DFT results

Q: What does HSE give for rhombohedral perovskite CrLaO3 (remark: not the ground state)?
A: The magnetic moment per atom is 0.6 μB/atom.

Task: estimate the r²SCAN result for tetragonal La2RuZn4(100) (P4/nmm, No. 129) (7.1 Å thick film).
Answer: WF 3.7 eV

Q: What does GGA-PBEsol give for a (100) surface slab of Rh8V (~8 Å slab cut parallel to {110} of the cubic parent structure, with Ni occupying the outermost Rh sites)?
A: The magnetic moment per atom is 0.1 μB/atom.

Task: estimate the r²SCAN result for the Cr_Al defect in chalcopyrite AgAlTe2 (1 of 10 replaced).
Answer: unit cell dimension a 6.349 Å, lattice parameter c 12.20 Å, average distance from the dopant site to its 4 nearest neighbors 2.658 Å and relative change in mean atomic volume 0.019 %